Simulation summary

compound	symmetry	case	method	calculated bandgap [eV]
Rb3YCl6	R-3	on the lattice of Rb3LaCl6	DFT-r2SCAN	5.7